Simulation summary

Si3Ge3N8 [Pm] / PBE+D3(BJ) (remark: doubtful: it includes the strain energy of another functional's geometry) / E_f -0.59 eV/atom
monoclinic TiWGa6 [C2/m, #12] / GGA-PBE / E_f -0.15 eV/atom
orthorhombic Ga3PAs2 [Imm2, #44] / MACE-MPA-0 (machine-learned potential) / E_f -0.38 eV/atom
orthorhombic Nb3AsP2 [Imm2, #44] / r²SCAN / E_f -1.00 eV/atom